## hafnon (hafnium orthosilicate), zirconium interstitial migration, path: the lowest for long-range travel along one line, charge +4
GGA-PBEsol results
remark: not checked against measurements
migration energy ΔEm: 1.15 eV

## wurtzite beryllia in P6_3mc, sulfur–vacancy pair moving on the oxygen sublattice, path: the lowest for long-range travel within one plane, charge +2
r²SCAN results
remark: not checked against measurements
migration energy ΔEm: 2.56 eV

## rutile GeO2 in P42/mnm, Ta migration by the vacancy mechanism, path: the lowest for long-range travel along one line, on Ge's site, paired with a vacancy of Ge, charge -3
r²SCAN results
remark: not checked against measurements
migration energy ΔEm: 4.21 eV
migration volume (positive if pressure raises the barrier): 7.9 Å3
rate of change of the diffusion barrier with equibiaxial tensile strain in the (001) plane: -180 meV/%
smallest signed change in migration barrier per unit tensile strain over all orientations, uniaxial stress along [100]: -61 meV/%
upper limit over orientations of the slope of hopping barrier versus tensile strain, uniaxial loading along [100]: -34 meV/%

## diffusion of the pair of substitutional Ru and a vacancy on Ni sites in bulk MnP-type NiSi
GGA-PBEsol results
remark: not checked against measurements
activation barrier for migration: 2.81 eV

## monoclinic ZrO2 in P21/c, Ge migration by the interstitial mechanism, path: the lowest for long-range travel within one plane, charge 0
r²SCAN results
remark: not checked against measurements
migration energy ΔEm: 2.64 eV

## Ta2AlC in P6_3/mmc, rhodium interstitial migration
RPBE on r2SCAN geometries results
remark: not checked against measurements
in-plane migration barrier, (001) plane: 0.54 eV
upper-bound activation energy for migration in three dimensions: 9.09 eV
highest saddle-point energy along the Rh diffusion path relative to bulk Rh: 0.82 eV

## TaC in Fm-3m, Sn migration by the vacancy mechanism, on C's site, paired with a vacancy of C
PBEsol on r2SCAN geometries results
remark: not checked against measurements; activation energies built on it missed their lab check
3D migration barrier: 3.34 eV
highest saddle-point energy for solute jumps, relative to the most stable solute–vacancy pair: 3.19 eV

## diffusion of the interstitial C along the coincidence interface of RuAl(110) with O-terminated α-quartz SiO2(0001), matched at 10:6 surface cells, rotated by 0°, SiO2 strained by 1.1% and -1%
RPBE results
remark: the same calculation in r2SCAN missed its lab check; an idealized interface; some host atoms leave their sites in the lowest form; not relaxed in its magnetic state; the interface was relaxed in a higher electronic state
energy barrier to migration along [001]: 1.88 eV
energy barrier to migration along [1-10]: 1.42 eV
minimum migration barrier over directions, relative to the bulk value: -0.12 eV
migration barrier in the easiest direction minus the bulk's, plus the segregation energy: -0.75 eV

## diffusion of the pair of substitutional Sn and a vacancy on Si sites along the (011) twin boundary in C54 TiSi2, with a the shortest axis and c the longest
GGA-PBEsol results
remark: not checked against measurements
energy barrier to migration along [100]: 1.75 eV
energy barrier to migration along [01-1]: 1.75 eV
minimum migration barrier over directions, relative to the bulk value: 0.82 eV
migration barrier in the easiest direction minus the bulk's, plus the segregation energy: -0.30 eV

## titanium (Ti) in P6_3/mmc, antimony diffusing by the vacancy mechanism, on Ti's site, paired with a vacancy of Ti
RPBE on r2SCAN geometries results
remark: not checked against measurements
in-plane migration barrier, (001) plane: 0.67 eV
upper-bound activation energy for migration in three dimensions: 0.97 eV
highest saddle-point energy for solute jumps, relative to the most stable solute–vacancy pair: 0.66 eV
solute–vacancy binding energy (positive = attractive): 0.27 eV

## Σ3 (112)[1-10] symmetric tilt grain-boundary diffusion of the substitutional Nb–vacancy pair, vacancy on Al sites, in CsCl-type IrAl
r²SCAN results
remark: not checked against measurements
energy barrier to migration along [11-1]: 3.99 eV

## diffusion of the pair of substitutional Mg and a vacancy on Al sites in bulk Al3Sc
GGA-PBEsol results
remark: the same calculation in r2SCAN missed its lab check
activation barrier for migration: 1.02 eV

## tantalum mononitride (TaN) in P-6m2, bismuth diffusing by the vacancy mechanism, on Ta's site, paired with a vacancy of Ta
r²SCAN results
remark: not checked against measurements; a structure wasn't relaxed in its final electronic state; activation energies built on it missed their lab check
in-plane migration barrier, (001) plane: 3.94 eV
upper-bound activation energy for migration in three dimensions: 4.31 eV
highest saddle-point energy for solute jumps, relative to the most stable solute–vacancy pair: 1.86 eV

## dimolybdenum carbide (Mo2C) in Pbcn, sodium diffusing by the vacancy mechanism, on Mo's site, paired with a vacancy of Mo, axes a < c < b
r²SCAN results
remark: not checked against measurements; activation energies built on it missed their lab check
activation energy for migration in the [20-1] direction: 3.44 eV
upper-bound activation energy for migration in three dimensions: 3.46 eV
highest saddle-point energy for solute jumps, relative to the most stable solute–vacancy pair: 3.34 eV

## diffusion of the interstitial N along the Σ5 (310)[001] symmetric tilt grain boundary in fluorite NiSi2
RPBE results
remark: not checked against measurements
energy barrier to migration along [001]: 1.52 eV
energy barrier to migration along [1-30]: 1.67 eV
minimum migration barrier over directions, relative to the bulk value: 1.20 eV
migration barrier in the easiest direction minus the bulk's, plus the segregation energy: -0.59 eV

## hafnium diboride (HfB2) in P6/mmm, rhodium diffusing by the vacancy mechanism, on Hf's site, paired with a vacancy of Hf
RPBE on r2SCAN geometries results
remark: not checked against measurements; activation energies built on it missed their lab check
in-plane migration barrier, (001) plane: 4.72 eV
upper-bound activation energy for migration in three dimensions: 8.04 eV
highest saddle-point energy for solute jumps, relative to the most stable solute–vacancy pair: 2.23 eV